DFT results

ditungsten nitride in I4_1/amd, substrate-free layer, 0.39 nm thick, parallel to the (001) plane, 6 atomic layers, both faces W-terminated and cut 0.14 Å above the next N layer / r2SCAN (remark: not checked against measurements) / energy per atom relative to the bulk crystal at 0 K 0.736 eV per atom / excess energy per unit nominal surface area at 0 K 1.92 J/m^2